Calculated properties

r2SCAN on HSE06 geometries gives N on O's site next to Y on Ge's site in α-quartz GeO2 in P3121 (charge +1, spin 1/2, about C1 symmetry, nucleus: Ge with 4 O at 1.70 to 1.84 Å, 2.73 Å from the atom with the most spin) (remark: a lower, rearranged state exists) a ⁷³Ge quadrupolar coupling constant of -34.7 MHz and an integrated spin magnetization in the atom's Voronoi volume of 0.001 electrons.

HSE predicts that C substituting for Al next to Ge substituting for Al in alpha-aluminum(III) oxide (charge +1, spin 1/2, about C3 symmetry, nucleus: Ge with 6 O at 1.85 to 1.93 Å, part of the defect, 3.6 Å from the atom with the most spin) has a ⁷³Ge quadrupolar coupling constant of -6.80 MHz, an electric field gradient asymmetry parameter of 0.00 and an integrated spin magnetization in the atom's Voronoi volume of 0.000 electrons.

PBEsol on HSE06 geometries predicts that Ge on Al's site next to interstitial N in wurtzite AlN in P63mc (charge +1, spin 1/2, about Cs symmetry, nucleus: Ge with 4 N at 1.83 to 1.86 Å, part of the defect, 1.83 Å from the atom with the most spin) has a ⁷³Ge quadrupolar coupling constant of -18.2 MHz and an integrated spin magnetization in the atom's Voronoi volume of -0.002 electrons.